Simulation summary

DFT-r2SCAN gives a (0 0 1)-oriented surface of ε-Au3In (terminated by 2 Au, with AuIn beneath) an isotropic surface stress f (tensile positive) of 3.0 N/m. DFT-r2SCAN gives a (1 0 1)-oriented surface of MgIr4ZnGa2 [#123] (terminated by a half layer of MgZn, with 2 Ir beneath) an isotropic surface stress f (tensile positive) of 2.4 N/m. r2SCAN+rVV10 predicts that the (10-10) surface of Ca9Bi3N2 [P-3m1] (ending in half a plane of CaBi over 2 Ca) has an isotropic surface stress f (tensile positive) of 0.5 N/m. DFT-r2SCAN predicts that a (1 1 0)-oriented surface of ScTi3N4 [#65] (terminated by a half layer of ScTi, with 2 N beneath) has an isotropic surface stress f (tensile positive) of 0.8 N/m.